First-principles data

formula	space group	case	theory	remark	result
gas-phase Br-loss channel [SiHFBr2]⁺ → [SiHFBr]⁺ + Br	-	-	ωB97M-V//ωB97X-D3(BJ)	not checked against measurements	dissociation energy at 0 K 1.29 eV
Si(111), with one Cl on each top Si atom	-	-	r2SCAN+rVV10	a thin slab's edges, which may be those of its other face	valence band maximum relative to the vacuum level -5.93 eV; conduction band minimum relative to the vacuum level -4.74 eV
ferroelectric LN	-	chromium substitutional on lithium (Cr_Li)	HSE06	a further charge may be stable; this method missed its lab check	highest stable charge state 5 e; lower limit of the stable charge states 0.00 e
Fd-3m Ge_(1−x)As_x with x = 0.463% (2.0×10²⁰ substitutional As atoms per cm³)	-	periodic array of neutral dopants, at the undoped r2SCAN lattice, conduction band edge taken at L	r2SCAN	not checked against measurements	Δ(EF − E_CBM) on switching on spin-orbit coupling for the pristine host in the rigid-band approximation (RBA) at the same n-type carrier density 0.000 eV
a-InGaZnO4 (cooling rate 3 K/ps)	-	Ga atom (bonded to 5 O at 1.87 to 2.09 Å), sample 3, generated by quenching, no defect introduced	HSE06 on r2SCAN geometries	such values missed their lab check; a learned potential made the glass	⁷¹Ga quadrupolar coupling constant C_Q -7.7 MHz
the gas-phase dissociative electron attachment e⁻ + AsHBr2 → AsBr2⁻ + H	-	-	CCSD(T)//ωB97X-D3(BJ)	not checked against measurements; a ground state's spin is unsure	0 K thermochemical limit for the reaction 0.81 eV
MoP	P-6m2	free-standing 1.11 nm thick (0001) film, 7 atomic layers, both faces Mo-terminated, with 5.5 N atoms/nm² adsorbed in an ordered layer on the top face, 300 K, current along [1-100]	PBEsol on rescaled r2SCAN geometries	not checked against measurements	ballistic conductance per unit width at E − EF = -0.2 eV 8.12 G₀/nm; ballistic conductance per unit width at E − EF = -0.1 eV 8.07 G₀/nm; ballistic conductance per unit width at E − EF = +0.1 eV 7.17 G₀/nm; ballistic conductance per unit width at E − EF = +0.2 eV 6.39 G₀/nm
iridium monosilicide (IrSi)	Pnma, No. 62	V_Si–N complex	PBEsol on rescaled r2SCAN geometries	not checked against measurements	common logarithm of the vacancy content per matrix atom that puts half of the N in N–vacancy complexes at 100 °C -16.2; common logarithm of the vacancy content per matrix atom that puts half of the N in N–vacancy complexes at 400 °C -9.3; common logarithm of the vacancy content per matrix atom that puts half of the N in N–vacancy complexes at 800 °C -6.1
GaAuZr	P-6m2, No. 187	r2SCAN-relaxed structure	PBEsol + Boltzmann transport with a constant mean free path	not checked against measurements	[ρ(B) − ρ(0)]/ρ(0) (orbital, B ⊥ J, mean of three axes, Bλ = 100 T nm) 0.68 %; [ρ(B) − ρ(0)]/ρ(0) (orbital, B ⊥ J, mean of three axes, Bλ = 1000 T nm) 38 %; longitudinal orbital magnetoresistance Δρ/ρ at Bℓ = 100 T nm, averaged over three axes 0.27 %; longitudinal orbital magnetoresistance Δρ/ρ at Bℓ = 1000 T nm, averaged over three axes 11 %
greenockite (cadmium(II) sulfide)	-	ruthenium interstitial (Ru_i)	r2SCAN+rVV10	the spin is unsure; a lower state may be missing	no. of unpaired electrons for defect charge +3 1; no. of unpaired electrons for defect charge +2 0.0; no. of unpaired electrons for defect charge +1 3; no. of unpaired electrons for defect charge 0 2; Ru site-projected magnetic moment inside the PAW augmentation sphere, defect charge +3 0.87 μB; Ru site-projected magnetic moment inside the PAW augmentation sphere, defect charge +1 2.25 μB
YF3(010) slab	-	reaction Y(C2H5)2* + F* → Y vacancy + YF(C2H5)2(g) at a top Y atom (originally bonded to 8 F), periodic surface cell, 1.66 nm² in area	RPBE//r2SCAN+rVV10	not checked against measurements	E_des of the etch product 2.42 eV
zinc-blende Si0.5Ge0.5	F-43m, No. 216	iron interstitial (Fe_i), an ordered alloy, charge +1, spin 3/2, about C3v symmetry, nucleus: Si with 4 Ge at 2.38 to 2.44 Å and 1 Fe at 2.50 Å, 2.5 Å from the atom with the most spin	PBEsol on HSE06 geometries	-	integrated spin magnetization in the atom's Voronoi volume 0.038 electrons
loss of one H atom from adsorbed CH2NH to the surface, forming CHNH* and H*, on Si-terminated NbSi2(10-12)	-	-	r2SCAN+rVV10//rev-vdW-DF2	the same calculation in rev-vdW-DF2 missed its lab check	activation energy from the adsorbed reactant 0.69 eV; apparent activation energy relative to the gas-phase reactant -1.40 eV
amorphous In-Ga-Zn oxide (In:Ga:Zn = 1:1:4)	-	O atom (bonded to 4 Zn at 1.92 to 2.06 Å), defect-free, quenched sample 3	HSE06 on r2SCAN geometries	such values missed their lab check; a learned potential made the glass; the sign means little, as η is near 1	¹⁷O C_Q 2.60 MHz
loss of one I atom from adsorbed SiI3OCH3 to the surface, forming SiI2OCH3* and I*, on Si-terminated TaSi2(10-12)	-	-	RPBE//rev-vdW-DF2	the reactant is unbound in this method, so this means little	activation energy from the adsorbed reactant 0.30 eV
fourth transition state in the aqueous cleavage of the Si-O bond of SiF3-OPO(OH)2 (a cluster model of phosphosilicate glass) by F⁻	-	3 further explicit waters, etchant at 1 mol/L, associative path; at this point: Si-O breaks and 2 H transfers	B3LYP-D4/C-PCM	-	Si–O(leaving group) distance 2.310 Å; magnitude of the imaginary wavenumber 522 cm⁻¹
amorphous Al2O3 surface with an OH density of 7.2 nm⁻²	-	reaction O-H* + SiH4 → O-SiH3* + H2, lateral cell area 1.11 nm², under 10 Pa of gas	transition-state theory on optB88-vdW//r2SCAN+rVV10	r2SCAN+rVV10 missed its lab check on sticking probabilities; a higher saddle may lie on the way; an unconfirmed saddle; an upper limit; from a constrained structure, not a true saddle; includes a surface proton's move; one patch of a glass that a learned potential made; other bonds change too; the slab has a lower form	log10 of the net rate per site in s⁻¹ at 150 °C, ignoring competing reactions -2.5; log10 of the net rate per site in s⁻¹ at 250 °C, ignoring competing reactions -1.8; log10 of the net rate per site in s⁻¹ at 350 °C, ignoring competing reactions -1.3; log10 of the net rate per site in s⁻¹ at 450 °C, ignoring competing reactions -0.9
isolated Mo adatom on Cu(111) under 1.5% biaxial compressive strain	-	-	transition-state theory on PBEsol with r2SCAN+rVV10's prefactor	not checked against measurements; only a scale, as the barrier is under 3 kT	hop frequency per pathway in the easiest direction at 25 °C 5.6e+11 s⁻¹; hop frequency per pathway in the easiest direction at 100 °C 6.5e+11 s⁻¹; hop frequency per pathway in the easiest direction at 250 °C 7.7e+11 s⁻¹; hop frequency per pathway in the easiest direction at 400 °C 8.5e+11 s⁻¹
TiSi	Pnma	B migration by the interstitial mechanism, at the highest saddle for diffusion along [010], B next to 2 Ti and 2 Si	r2SCAN	-	shortest B-Ti interatomic distance 1.98 Å; shortest B-Si interatomic distance 1.99 Å; d(B–nearest ideal Ti site) 1.59 Å; B jump distance 2.63 Å
β-Si3N4	P63/m	Ge on Si's site, charge 0, atom: Si with 4 N at 1.72 to 1.74 Å, 3.1 Å from the defect	PBEsol ΔSCF on r2SCAN geometries	such values missed their lab check; the frozen core may make Si's shifts 10 to 20% too large	Si 2p core-level shift relative to the perfect crystal -0.06 eV
monoclinic gallia	-	complex formed by an oxygen interstitial and the hydrogen interstitial (O_i–H_i), charge -1, C1 but nearly Cs symmetry, local vibrational mode: the highest of 5, mainly a stretch of O-H	PBEsol at r2SCAN's lattice	rough, as the stretch pulls hard on its neighbours	harmonic vibrational frequency 2757 cm⁻¹
amorphous In-Ga-Zn-O (In:Ga:Zn = 2:1:2)	-	O atom (neighbours Ga at 1.85 Å (which has 4 O), Zn at 1.92 Å (4 O), Zn at 2.15 Å (4 O), Zn at 2.19 Å (4 O); 3.6 Å from the defect) at an O vacancy holding one H (charge -1; as H on metal; the missing O was bonded to 1 In, 1 Ga and 1 Zn; nearest metals Ga at 1.8 Å, Zn at 2.0 Å, In at 2.5 Å, Zn at 3.0 Å and Zn at 3.3 Å)	HSE06 on r2SCAN geometries	such values missed their lab check; a learned potential made the glass; it may ionize in a larger cell; metals trap two of the electrons, and in HSE06 such forms are almost never as stable as charge +1; includes a lasting rearrangement of the glass	¹⁷O C_Q -3.43 MHz; EFG asymmetry parameter η 0.32
clean W(110)	-	inhibitor layer of ethanethiol (bound by EtSH → C2H5S* + ½ H2), 1.48 nm² of surface per supercell	optB88-vdW//r2SCAN+rVV10	r2SCAN+rVV10 missed its lab check on layers' densities and losses; the full layer's count is a toss-up	differential reaction energy per molecule between coverages of 5.4 and 6.1 nm⁻² -2.03 eV; differential reaction energy per molecule between coverages of 6.1 and 6.7 nm⁻² -0.32 eV
PdNa2H2	I4/mmm, No. 139	r2SCAN-relaxed structure	LAK + Boltzmann transport with a constant relaxation time	the same calculation in r2SCAN missed its lab check on Hall coefficients for a constant mean free path; so anisotropic that a polycrystal's value can lie far from the mean	initial slope dρ_H/dB of the ordinary Hall resistivity for B ∥ a at 295 K (negative if electron-like) -210 ×10⁻¹⁰ m³/C; normal Hall coefficient at 295 K in a weak magnetic field parallel to c (negative for n-type conduction) -26.6 ×10⁻¹⁰ m³/C; orientation-averaged normal Hall coefficient at 295 K (low field, negative for n-type conduction) -149 ×10⁻¹⁰ m³/C